Task: estimate the r²SCAN result for RbPbIO6 in P6322.
Answer: frequency of the strongest IR mode 496 cm^-1, intensity of the strongest IR band 2347 km/mol, total infrared intensity 4759 km/mol and wavenumber of the highest-lying longitudinal polar phonon 686 cm^-1

Q: What does PBEsol+U give for EuMnSbF in P4/nmm?
A: The frequency of the strongest IR mode is 199 cm^-1, the intensity of the strongest IR band is 321 km/mol, the total infrared intensity is 1044 km/mol and the wavenumber of the highest-lying longitudinal polar phonon is 317 cm^-1.